Sn3Ir2RuLa3 in P-62m (element: Ir) was studied in r2SCAN, with a core hole, where its average Ir 4f7/2 core-electron binding energy (CEBE) in the core-hole approach equals 59.32 eV and its ΔEB of Ir 4f7/2 (max − min over sites) equals 0.00 eV.
TmIrSn in P-62m was studied in r2SCAN, with a core hole, where its average Ir 4f7/2 core-electron binding energy (CEBE) in the core-hole approach equals 59.56 eV and its ΔEB of Ir 4f7/2 (max − min over sites) equals 0.38 eV.